Computed values

- InGaZnO4 quenched into the amorphous state at 270 K ps⁻¹, O atom (bonded to 3 In and 1 Zn; 3.18 Å from the defect) at an O vacancy holding one H (charge +1; as H on metal; the missing O was bonded to 1 In, 1 Ga and 2 Zn; nearest metals Ga at 1.9 Å, Zn at 2.0 Å, In at 2.1 Å, Zn at 2.6 Å and Ga at 3.5 Å): r2SCAN (remark: such values missed their lab check; a learned potential made the glass) C_Q(¹⁷O) 2.58 MHz, electric field gradient asymmetry parameter 0.36